{"compound": "IIn2O8Tl", "space_group": "Cmmm", "method": "DFT-r2SCAN", "per-atom electron population of the occupied Tl(6s) states": 0.8, "band center ε_6s − E_VBM of occupied Tl states [eV]": -5.13, "per-atom electron population of the occupied Tl(6p) states": 0.7, "band center ε_6p − E_VBM of occupied Tl states [eV]": -2.94, "per-atom electron population of the occupied In(5s) states": 0.5, "band center ε_5s − E_VBM of occupied In states [eV]": -5.08}
{"compound": "Cl3Pb3Sb", "space_group": "P2_1/m", "method": "r²SCAN+rVV10", "per-atom electron population of the occupied Pb(6s) states": 1.9, "band center ε_6s − E_VBM of occupied Pb states [eV]": -7.89, "per-atom electron population of the occupied Pb(6p) states": 1.5, "per-atom electron population of the occupied Sb(5s) states": 1.6, "band center ε_5s − E_VBM of occupied Sb states [eV]": -8.78, "per-atom electron population of the occupied Sb(5p) states": 3.7}
{"compound": "Al4Ni5Sc", "space_group": "P4/mmm", "method": "DFT-r2SCAN", "per-atom electron population of the occupied Sc(3d) states": 2.0, "occupied Sc 3d band center relative to the Fermi level [eV]": -2.12, "per-atom electron population of the occupied Ni(3d) states": 8.9, "occupied Ni 3d band center relative to the Fermi level [eV]": -2.36, "per-atom electron population of the occupied Al(3p) states": 2.4, "occupied Al 3p band center relative to the Fermi level [eV]": -4.46}
{"compound": "Sr3La2Ge4", "space_group": "P21/c", "method": "DFT-r2SCAN", "per-atom electron population of the occupied Ge(4p) states": 3.4, "band center ε_4p − E_VBM of occupied Ge states [eV]": -1.54}